r2SCAN+D3(BJ) gives MgP2TiTe6 (C2) (remark: not the ground state) a magnetization M of 0.11 μ_B/atom.

WC gives a sheet of TaVNb2S8 (biaxially strained in plane by -2.4%) a magnetization M of 0.07 μ_B/atom.

DFT (PBEsol) predicts that FeO (Fm-3m) (input structure in space group I4/mmm) has a magnetization M of 2.00 μ_B/atom.

DFT (PBEsol) predicts that cubic MoC (Fm-3m) (on the lattice of NbC) has a magnetization M of 0.00 μ_B/atom.